compound	case	theory	result
TiN(111), with a full layer of O in the places of the next N, and H on one O in three	reaction O-H* + RuCp2 → O-Ru(C5H5)* + CpH (RuCp2 = bis(cyclopentadienyl)ruthenium), 0.93 nm² cell	r2SCAN+rVV10	Ru-O distance of the bond formed in the reaction, in the product geometry 2.20 Å
hydroxylated α-Al<sub>2</sub>O<sub>3</sub>(0001) surface (15.3 bridging OH nm⁻²)	reaction O-H* + RuCp2 → O-Ru(C5H5)* + CpH (first ligand exchange), 1.37 nm² supercell	r2SCAN+rVV10	Ru–O distance for the bond formed in the reaction, in the product 2.08 Å